First-principles data

Q: What does HSE06 give for HgMg3S2Te2 (P3m1)?
A: The theoretical band gap is 1.30 eV.

Q: What does HSE12s+SOC give for In2B2AsSb3 (Pmm2)?
A: The theoretical band gap is 0.00 eV.